First-principles data

With r2SCAN-D4//ωB97X-D3(BJ), we obtain for the gas-phase dissociation Si(allyl)Me3 → Si(allyl)Me2 + CH3 (remark: not checked against measurements) a bond dissociation energy at 0 K of 3.47 eV.
Calculations on gaseous ZrCl3(acac)⁻ (doublet, anion of: (acetylacetonato)trichlorozirconium) with ωB97X-D3(BJ) yield a Hirshfeld spin population on the acetylacetonato ligand of 0.89.
With LAK on r2SCAN geometries, we obtain for an In atom (bonded to 5 O; to 6 O without the defect; 2.85 Å from the defect) at interstitial H (charge -1; as a hydroxyl; nearest metals Ga at 2.5 Å, In at 2.6 Å, In at 2.9 Å, Ga at 2.9 Å and In at 3.0 Å) in low-density amorphous InGaZnO4 (5.24 g/cm³) (remark: such values missed their lab check, which had only other elements; a learned potential made the glass; metals trap two of the electrons, and in HSE06 such forms are almost never as stable as charge +1; includes a lasting rearrangement of the glass) a ¹¹⁵In C_Q of 147 MHz.
With LAK on r2SCAN geometries, we obtain for 3C-SiC (space group F-43m) doped with 1.5×10²¹ cm⁻³ B occupying 3.12% of the Si sites (neutral dopants in a periodic supercell, undoped r2SCAN lattice parameters, without SOC) (remark: not checked against measurements) a doping-induced valence band edge shift (aligned at the host cores) of 0.154 eV, a valence-band-edge spectral weight after doping of 98 %, a B share of the VB edge of 1.5 %, a doping-induced conduction band edge shift (aligned at the host cores) of 0.134 eV, a CBM spectral weight of 100 % and a proportion of the CBM wavefunction residing on B of 0.4 %.
Calculations on the reaction Al(N(CH3)3)* → Al* + N(CH3)3* on Rh(111) precovered with 11.9 AlF per nm² (1.01 nm² surface supercell) with RPBE//rev-vdW-DF2 (remark: the layer rearranges into a higher form than its reference, and a lower one may exist; the search may have missed a lower arrangement of the layer; only an estimate, as no saddle converged; it binds differently on the clean surface; the top lies below the separated reactants or products) yield a change in apparent activation energy relative to the clean surface, both measured from the gas phase of 2.71 eV.
With scalar-relativistic ωB97M-V, we obtain for a pair of neutral Ga and Sn atoms in vacuum (head-on impact, CM-frame energies, lowest electronic state obtained) (remark: not checked against measurements) a distance of closest approach r0 at E = 1000 eV of 0.639 angstrom and a distance of closest approach r0 at E = 3000 eV of 0.459 angstrom.
With r2SCAN, we obtain for an O vacancy near the interface of a-Al2O3 on In2O3(001) in the bixbyite (Ia-3) structure (2.4 Å into the bixbyite In2O3 from interface 1, total charge 0, reaction: the O vacancy + H2 → 2 H on its cations) (remark: one path at one site in one model; the products have a lower arrangement; only H's modes are counted; not checked against measurements) a zero-point vibrational energy (ZPVE) correction to the forward barrier height, with H of -0.170 eV, a ZPE correction to the forward barrier (D) of -0.120 eV, a zero-point energy correction to the reverse barrier for hydrogen of -0.085 eV, a zero-point shift of the backward barrier, ²H of -0.060 eV, a change in reaction energy due to zero-point energy, for hydrogen of -0.084 eV and a reaction ZPE change, products minus reactants, with D of -0.060 eV.
With rev-vdW-DF2//r2SCAN+rVV10, we obtain for the reaction O-SiMe2(NMe2)* + O3 → O-SiMe2(NMeCH2-OOOH)* (oxidant's insertion; following O-H* + SiMe2(NMe2)2 → O-SiMe2(NMe2)* + HNMe2; the grafted Si is bonded to one O of the surface) on OH-terminated α-cristobalite SiO2(101), 4.9 single SiOH/nm² (surface cell area 1.63 nm²) (remark: not checked against measurements) an energy of the product relative to the separated reactants of -1.82 eV and a ΔE_rxn from the separated reactants to the product, at the most favourable site found of -2.21 eV.
Calculations on D011 Al3Ni (r²SCAN meta-GGA geometry, axes labelled b, a, c from longest to shortest) with HSE06 yield an areal ballistic conductance for transport normal to the (111) plane of 0.491 ×10¹⁵ S/m².
With r2SCAN+rVV10, we obtain for a vacancy of Se beside a vacancy of Se across the layer in free-standing monolayer 2H-MoSe2 (remark: not checked against measurements) an E_bind (neutral defects, positive if bound) of 0.38 eV.
Calculations on an ordered monolayer of the carboxylic acid C12H24O2 (R-COOH → RCOO* + ½ H2, R = undecyl) on unmodified copper (100) (packing density 5.26 molecules/nm², 2 per supercell) with BEEF-vdW on rev-vdW-DF2 geometries (remark: this kind of calculation missed its lab check; such changes were mostly too negative) yield a work function change upon coating of -0.72 eV.
Calculations on the reaction Zn(NMe2)* + F* → Zn vacancy + ZnF(NMe2)(g) at a top Zn atom (originally bonded to 5 F) on ZnF2(110) slab (surface unit cell of 1.65 nm²) with RPBE//r2SCAN+rVV10 (remark: not checked against measurements) yield an energy required for desorption of the etch product of 0.65 eV.
Calculations on the reaction Al(Me2amd)3* → Al(Me2amd)3(g) (Me2amd = N,N'-dimethylacetamidinate) at the added Al atom (originally bonded to 5 F) on α-AlF3(01-12) with one added AlF3 unit (1.92 nm² cell) with HSE06-D3(BJ)//r2SCAN+rVV10 (remark: not checked against measurements; a state may be metastable) yield an energy required for desorption of the etch product of 3.08 eV.
Calculations on the reaction In(CH3)3(g) → In(CH3)2* + CH3* (dissociative adsorption; In(CH3)2 goes to the As atom and CH3 to the Ga atom) at the two atoms of one dimer (bare Ga and bare As) on clean GaAs(001)-c(4×4)α (the dimer is the middle one of its block, 1.28 nm² cell) with r2SCAN+rVV10 yield a zero-point correction to ΔE_rxn, from the separated reactants to the product of 0.08 eV.
With r2SCAN, we obtain for wurtzite GaN with Sr on 12.5% of the cation sites and Ge on 12.5% of the cation sites (stress-free, one quasi-random Ga36Sr6Ge6N48 cell, single domain) (remark: not checked against measurements) a piezoelectric tensor component e33 of 0.63 C/m2, a piezoelectric tensor component e31 of -0.29 C/m2, a piezoelectric tensor component e15 of -0.29 C/m2 and an effective piezoelectric stress coefficient e31,f of a clamped film of -0.49 C/m2.
Calculations on perovskite CaTiO3 ((001) film clamped to the lattice of SrMoO3, space group Pmn21) with PBEsol (remark: not checked against measurements) yield a lowest Γ-point optical phonon frequency (20-atom cell, no LO-TO splitting) of 105 cm⁻¹ and a highest optical phonon frequency at q = 0 (20-atom cell, no non-analytical correction) of 786 cm⁻¹.
With a mean-field microkinetic model on optB88-vdW//rev-vdW-DF2 (worse than guessing on published processes), we obtain for thermal ALD of CoSi on Co/Si-terminated CoSi(100) using CoCl2 and then SiH2I2 (doses: 10 Pa for 2 s then 100 Pa for 10 s, with 5 s purges) (remark: this model missed its lab check; growth from the precursor alone may be false; some by-products' volatility is assumed; self-limited growth, off the film's composition) a net Co GPC at 200 °C of 11 atoms/nm² and a net Si GPC at 200 °C of 21 atoms/nm².
Calculations on the reaction SnCl4(g) → SnCl3* + Cl* (dissociative adsorption; the two halves go to neighbouring atoms of two dimers in one row) at whichever two nearby dimer atoms give the lowest path (bare Ge and bare Ge) on clean Ge(001)-2×1 (2.56 nm² cell) with HSE06-D3(BJ)//r2SCAN+rVV10 (remark: not checked against measurements) yield an energy of the product relative to the separated reactants of -2.75 eV.
Calculations on the carbon-tin pair (C_i–Sn_Si) in Si (charge -1, spin 1/2, about Cs symmetry, nucleus: Si with 1 C at 1.79 Å, 2 Si at 2.31 Å and 1 Sn at 2.62 Å, 2.67 Å from the atom with the most spin) with PBEsol on HSE06 geometries (remark: probably depends on the cell's size) yield a site spin magnetisation (Voronoi-cell integration) of 0.025 electrons.
Calculations on a Zn atom (neighbours O at 1.93, 1.94, 2.00 and 2.04 Å; nearest metal Zn at 2.99 Å; 4.14 Å from the defect) at an O vacancy holding two H (charge +1; as two H on metals; the missing O was bonded to 4 Zn; nearest metals Zn at 1.7 Å, Zn at 2.0 Å, Zn at 2.5 Å, Zn at 3.2 Å and Zn at 3.5 Å) in non-crystalline In-Zn oxide of metal composition In:Zn = 1:3 with HSE06 on r2SCAN geometries (remark: a learned potential made the glass; the structure isn't a minimum in HSE06; the isotropic part lacks core polarization; this form is never the stable one in HSE06) yield an isotropic ⁶⁷Zn hyperfine coupling constant of -15.5 MHz, a ⁶⁷Zn hyperfine coupling Axx (smallest-magnitude principal value) of -12.3 MHz, a ⁶⁷Zn hyperfine tensor eigenvalue of second-largest magnitude of -15.9 MHz and a ⁶⁷Zn hyperfine coupling Azz (largest-magnitude principal value) of -18.4 MHz.
Calculations on the transformation of HF plus SiH2(GeH3)2 into SiH2F(GeH3) plus GeH4 under aqueous conditions (1 mol dm⁻³ in pure water, undissociated forms, no explicit solvent) with ωB97M-V/C-PCM//B3LYP-D4 (remark: checked against only a few measurements) yield a reaction free energy at 25 °C of -91.9 kJ/mol.
With DD-PBE0, we obtain for a-In-Ga-O (In:Ga = 1:1) containing an Cl_i defect (at a site where it relaxes in charge state -1 to a chloride ion with Cl–In bond lengths of 2.59, 2.85 and 2.97 Å, Fermi level at the CBM, relative to ½Cl2) (remark: a learned potential made the glass; not checked against measurements; one site in one model) an E_f (q = -1) of -1.19 eV.
Calculations on the gas-phase dissociative ionization e⁻ + AlH2(nBu) → AlH2⁺ + nBu + 2 e⁻ with ωB97M-V//ωB97X-D3(BJ) (remark: not checked against measurements) yield a thermochemical threshold at 0 K of 10.38 eV.
With rev-vdW-DF2, we obtain for CO/TaSi2(10-12) adlayer system with Si termination (1.53 nm² surface supercell) (remark: at best metastable in rev-vdW-DF2; lies above a mixture of thinner and denser layers in rev-vdW-DF2) a φ (coverage 11.8 nm⁻²) of 5.60 eV and an average QTAIM (Bader) charge per adsorbate at 11.8 nm⁻² of -0.51 e.
Calculations on cubic Ta (Im-3m) (constant hydrostatic P = 4 GPa, tension ∥ [100], other σij relaxed, σ and ε referenced to the state under P alone) with r2SCAN yield a relative change in volume ΔV/V0 under 15% tensile strain of 3.9 %, a relative change in volume ΔV/V0 under 16.5% tensile strain of 4.2 %, a relative change in volume ΔV/V0 under 17.5% tensile strain of 4.3 %, a relative change in volume ΔV/V0 under 18.1% tensile strain of 4.4 %, a relative change in volume ΔV/V0 under 18.8% tensile strain of 4.4 % and a relative change in volume ΔV/V0 under 20% tensile strain of 4.5 %.
Calculations on an O atom (bonded to 4 In at 2.02 to 2.63 Å) in amorphous indium gallium zinc oxide with an atomic ratio of In:Ga:Zn = 10:1:1 (undefected host, quenched structure no. 3) with LAK on r2SCAN geometries (remark: such values missed their lab check; a learned potential made the glass) yield a C_Q(¹⁷O) of 3.21 MHz.
With optB88-vdW//rev-vdW-DF2, we obtain for cyclo[CCHCHCHCH] adsorbed on Si-terminated C49-TiSi2(021) (axes a < c < b) (remark: the same calculation in rev-vdW-DF2 missed its lab check) a formation energy with CH4(g) and H2(g) as reference states of 5.53 eV.
Calculations on a surface Mo atom (bonded to 10 Mo, and to 2 C and Ru of the adsorbate; 0.1 Å above the adsorbate-free surface's top heavy atom; one of 2 alike) beside intact adsorbed Ru(EtCp)2 on Mo(110) (clean surface) (adsorbate coverage of 0.89 per nm²) with r2SCAN+rVV10 (remark: partly dissociated, with a bond stretched by over 18%) yield a lower end of the Mo–Mo bond-length range of 2.68 angstrom, a length of the longest molybdenum–molybdenum bond of 3.30 angstrom, a shortest surface–adsorbate Mo–C distance of 2.24 angstrom, a largest Mo(surface)–C(adsorbate) bond distance of 2.27 angstrom and a bond length between surface Mo and adsorbate Ru of 2.65 angstrom.
Calculations on boron trapped by the nickel vacancy in cubic NiAl (Pm-3m) (B coordinated by 8 Al and 6 Ni, vacancy formation energy included, B referenced to α-rhombohedral boron and removed Ni to elemental Ni) with PBEsol on rescaled r2SCAN geometries (remark: not checked against measurements) yield an energy of solution ΔE_sol (ZPE not included) of 2.67 eV.
Calculations on the gas-phase dissociative ionization e⁻ + Te(iPr) → Te⁺ + iPr + 2 e⁻ with CCSD(T)//ωB97X-D3(BJ) (remark: not checked against measurements; a structure keeps a stray imaginary mode) yield a thermochemical threshold at 0 K of 10.91 eV.
Calculations on the band of the bend of OH bonded to two Hf (the 4th highest in wavenumber of 4 such; one mode per cell) at the reacting site after the step O-H* + Hf(OMe)4 → O-Hf(OMe)3* + MeOH on HfO2(-111) (monoclinic, hydroxylated, terminal OH 2.3/nm², bridging OH 2.3/nm²) (1.3 nm² supercell) with PBEsol (remark: such values missed their lab check in r2SCAN+rVV10; the product may have lower forms) yield a harmonic normal-mode frequency of 818 cm⁻¹.
With LDA on r2SCAN+rVV10 geometries, we obtain for an isolated slab with 5 metal-atom layers built from bulk ferroelectric Pca21 Hf0.5Zr0.5O2 in the (111) orientation (2 × (F⁻ adsorbate on the positive side, substitutional F at an O site on the negative side) per 45 Å² cell, Hf and Zr occupying alternate planes, polar along c) (remark: not checked against measurements; includes the effect of the field from its faces' net charge; it may have no barrier to the lower form; only metastable) a surface excess energy per unit area, averaged over the top and bottom surfaces and referenced to the crystal and free HF and H2O at 0 K of 0.591 J/m2, a total energy referenced to the monoclinic (P21/c) bulk crystal and isolated HF and H2O at T = 0 K of 210.7 meV per cation and an energy change relative to the clean slab per surface charge pair added, with HF uptake and H2O release (negative if favourable) of -2.831 eV.